DFT results

PBEsol predicts that the (110) surface of Cu5Al4 (I4/mmm) (11.1 Å film) (remark: doubtful: the k-mesh, or the interpolation on it, may be too coarse) has a WF of 4.5 eV.